Calculated properties

formula  space group  functional  result
cubic PdPtSr2  Fm-3m, #225  r2SCAN meta-GGA  imaginary part of the interband dielectric function at 0.5 eV 37; imaginary part of the interband dielectric function at 0.75 eV 38; imaginary part of the interband dielectric function at 1 eV 36; imaginary part of the interband dielectric function at 1.25 eV 32; imaginary part of the interband dielectric function at 1.5 eV 32; imaginary part of the interband dielectric function at 2 eV 16
tetragonal LaMg2Ni2  I4/mmm, #139  r2SCAN meta-GGA  imaginary part of the interband dielectric function at 3 eV 10; imaginary part of the interband dielectric function at 5 eV 3.8
tetragonal GaPt2SiY  P4/nmm, #129  r2SCAN meta-GGA  imaginary part of the interband dielectric function at 0.5 eV 84; imaginary part of the interband dielectric function at 0.75 eV 48; imaginary part of the interband dielectric function at 1 eV 29; imaginary part of the interband dielectric function at 1.25 eV 18; imaginary part of the interband dielectric function at 1.5 eV 14; imaginary part of the interband dielectric function at 2 eV 9.3
tetragonal Hf2NScZn  P4/mmm, #123  r2SCAN meta-GGA  imaginary part of the interband dielectric function at 0.5 eV 0.46; imaginary part of the interband dielectric function at 0.75 eV 1.7; imaginary part of the interband dielectric function at 1 eV 6.1; imaginary part of the interband dielectric function at 1.25 eV 15; imaginary part of the interband dielectric function at 1.5 eV 20; imaginary part of the interband dielectric function at 2 eV 18
cubic CoFeGaIr  F-43m, #216  r2SCAN meta-GGA  imaginary part of the interband dielectric function at 3 eV 17; imaginary part of the interband dielectric function at 5 eV 8.8
orthorhombic Au2SbSr2  Immm, #71  r2SCAN+rVV10  imaginary part of the interband dielectric function at 0.5 eV 9.4; imaginary part of the interband dielectric function at 0.75 eV 7.1; imaginary part of the interband dielectric function at 1 eV 9.2; imaginary part of the interband dielectric function at 1.25 eV 11; imaginary part of the interband dielectric function at 1.5 eV 15; imaginary part of the interband dielectric function at 2 eV 14
tetragonal Ge3InLa2Pd4  P-4m2, #115  r2SCAN meta-GGA  imaginary part of the interband dielectric function at 0.5 eV 72; imaginary part of the interband dielectric function at 0.75 eV 40; imaginary part of the interband dielectric function at 1 eV 24; imaginary part of the interband dielectric function at 1.25 eV 17; imaginary part of the interband dielectric function at 1.5 eV 15; imaginary part of the interband dielectric function at 2 eV 14
Sc4ZnAl3  R-3m  r2SCAN meta-GGA  imaginary part of the interband dielectric function at 3 eV 13; imaginary part of the interband dielectric function at 5 eV 5.8
In2Se  P-3m1  r2SCAN+rVV10  imaginary part of the interband dielectric function at 0.5 eV 16; imaginary part of the interband dielectric function at 0.75 eV 14; imaginary part of the interband dielectric function at 1 eV 15; imaginary part of the interband dielectric function at 1.25 eV 15; imaginary part of the interband dielectric function at 1.5 eV 15; imaginary part of the interband dielectric function at 2 eV 27
orthorhombic In2LaS4  Cmcm, #63  r2SCAN meta-GGA  imaginary part of the interband dielectric function at 3 eV 3.5; imaginary part of the interband dielectric function at 5 eV 10
Y2ZrInC  P4/mmm  r2SCAN meta-GGA  imaginary part of the interband dielectric function at 0.5 eV 0.20; imaginary part of the interband dielectric function at 0.75 eV 1.0; imaginary part of the interband dielectric function at 1 eV 3.9; imaginary part of the interband dielectric function at 1.25 eV 11; imaginary part of the interband dielectric function at 1.5 eV 17; imaginary part of the interband dielectric function at 2 eV 23
orthorhombic IrPt5Rh6  Immm, #71  r2SCAN meta-GGA  imaginary part of the interband dielectric function at 0.5 eV 160; imaginary part of the interband dielectric function at 0.75 eV 82; imaginary part of the interband dielectric function at 1 eV 59; imaginary part of the interband dielectric function at 1.25 eV 46; imaginary part of the interband dielectric function at 1.5 eV 39; imaginary part of the interband dielectric function at 2 eV 26
tetragonal PdPt2Ti  P4/mmm, #123  r2SCAN meta-GGA  imaginary part of the interband dielectric function at 0.5 eV 12; imaginary part of the interband dielectric function at 0.75 eV 17; imaginary part of the interband dielectric function at 1 eV 35; imaginary part of the interband dielectric function at 1.25 eV 39; imaginary part of the interband dielectric function at 1.5 eV 35; imaginary part of the interband dielectric function at 2 eV 44
hexagonal PdTbZn  P-62m, #189  r2SCAN meta-GGA  imaginary part of the interband dielectric function at 0.5 eV 105; imaginary part of the interband dielectric function at 0.75 eV 65; imaginary part of the interband dielectric function at 1 eV 36; imaginary part of the interband dielectric function at 1.25 eV 25; imaginary part of the interband dielectric function at 1.5 eV 18; imaginary part of the interband dielectric function at 2 eV 12
cubic AgPdPtSn  F-43m, #216  r2SCAN meta-GGA  imaginary part of the interband dielectric function at 3 eV 5.9; imaginary part of the interband dielectric function at 5 eV 6.1
rhombohedral Ag3Se8SnY3  R-3m, #166  r2SCAN+rVV10  imaginary part of the interband dielectric function at 0.5 eV 0.45; imaginary part of the interband dielectric function at 0.75 eV 0.73; imaginary part of the interband dielectric function at 1 eV 1.1; imaginary part of the interband dielectric function at 1.25 eV 0.93; imaginary part of the interband dielectric function at 1.5 eV 0.94; imaginary part of the interband dielectric function at 2 eV 0.73
orthorhombic InZn2Zr2  Cmmm, #65  r2SCAN meta-GGA  imaginary part of the interband dielectric function at 3 eV 12; imaginary part of the interband dielectric function at 5 eV 11
AgCd2GaSe2S2  Pm  r2SCAN+rVV10  imaginary part of the interband dielectric function at 3 eV 3.1; imaginary part of the interband dielectric function at 5 eV 7.6
YZrAs2  R-3m  r2SCAN meta-GGA  imaginary part of the interband dielectric function at 0.5 eV 11; imaginary part of the interband dielectric function at 0.75 eV 7.6; imaginary part of the interband dielectric function at 1 eV 7.7; imaginary part of the interband dielectric function at 1.25 eV 6.3; imaginary part of the interband dielectric function at 1.5 eV 6.7; imaginary part of the interband dielectric function at 2 eV 8.3
tetragonal AgAuSr4  P4/mmm, #123  r2SCAN meta-GGA  imaginary part of the interband dielectric function at 3 eV 1.2; imaginary part of the interband dielectric function at 5 eV 4.4
Nb2CoPt  P4/mmm  r2SCAN meta-GGA  imaginary part of the interband dielectric function at 3 eV 19; imaginary part of the interband dielectric function at 5 eV 12
orthorhombic GeLaZn3  Cmcm, #63  r2SCAN meta-GGA  imaginary part of the interband dielectric function at 3 eV 16; imaginary part of the interband dielectric function at 5 eV 8.2
rhombohedral CMgSc2  R-3m, #166  r2SCAN meta-GGA  imaginary part of the interband dielectric function at 0.5 eV 54; imaginary part of the interband dielectric function at 0.75 eV 54; imaginary part of the interband dielectric function at 1 eV 31; imaginary part of the interband dielectric function at 1.25 eV 18; imaginary part of the interband dielectric function at 1.5 eV 10; imaginary part of the interband dielectric function at 2 eV 16
rhombohedral Co4Hf3Mg  R-3m, #166  r2SCAN meta-GGA  imaginary part of the interband dielectric function at 3 eV 17; imaginary part of the interband dielectric function at 5 eV 12
cubic Ho3Os4Si13  Pm-3n, #223  r2SCAN meta-GGA  imaginary part of the interband dielectric function at 0.5 eV 35; imaginary part of the interband dielectric function at 0.75 eV 26; imaginary part of the interband dielectric function at 1 eV 19; imaginary part of the interband dielectric function at 1.25 eV 15; imaginary part of the interband dielectric function at 1.5 eV 12; imaginary part of the interband dielectric function at 2 eV 19
tetragonal Cu7GaSi2  I4/mmm, #139  r2SCAN meta-GGA  imaginary part of the interband dielectric function at 0.5 eV 44; imaginary part of the interband dielectric function at 0.75 eV 66; imaginary part of the interband dielectric function at 1 eV 38; imaginary part of the interband dielectric function at 1.25 eV 26; imaginary part of the interband dielectric function at 1.5 eV 12; imaginary part of the interband dielectric function at 2 eV 3.8
hexagonal discandium carbide (Sc2C)  P6_3/mmc, #194  r2SCAN meta-GGA  imaginary part of the interband dielectric function at 0.5 eV 18; imaginary part of the interband dielectric function at 0.75 eV 14; imaginary part of the interband dielectric function at 1 eV 13; imaginary part of the interband dielectric function at 1.25 eV 5.8; imaginary part of the interband dielectric function at 1.5 eV 8.0; imaginary part of the interband dielectric function at 2 eV 11
tetragonal AlPt6Sn  P4/mmm, #123  r2SCAN meta-GGA  imaginary part of the interband dielectric function at 0.5 eV 12; imaginary part of the interband dielectric function at 0.75 eV 17; imaginary part of the interband dielectric function at 1 eV 24; imaginary part of the interband dielectric function at 1.25 eV 31; imaginary part of the interband dielectric function at 1.5 eV 37; imaginary part of the interband dielectric function at 2 eV 39
orthorhombic MgNiSi3  Cmmm, #65  r2SCAN meta-GGA  imaginary part of the interband dielectric function at 3 eV 19; imaginary part of the interband dielectric function at 5 eV 10
tetragonal CaRh4Y3  P4/mmm, #123  r2SCAN meta-GGA  imaginary part of the interband dielectric function at 3 eV 8.3; imaginary part of the interband dielectric function at 5 eV 9.2
Ta4CoP  I422  r2SCAN meta-GGA  imaginary part of the interband dielectric function at 3 eV 17; imaginary part of the interband dielectric function at 5 eV 12
TaV4W  F-43m  r2SCAN meta-GGA  imaginary part of the interband dielectric function at 3 eV 21; imaginary part of the interband dielectric function at 5 eV 23